Simulation summary

Formula  System  Functional  Remark  Quadrupole coupling C_Q of ¹⁷O [MHz]
low-density a-InGaZnO4 (ρ = 4.75 g/cm³)  O atom (bonded to 1 In, 1 Ga and 1 Zn; 3.92 Å from the defect) at interstitial H (charge +1; as a hydroxyl; nearest metals Zn at 2.5 Å, In at 2.6 Å, Zn at 2.6 Å, In at 2.8 Å and In at 3.0 Å)  LAK on r²SCAN geometries  such values missed their lab check; a learned potential made the glass  3.60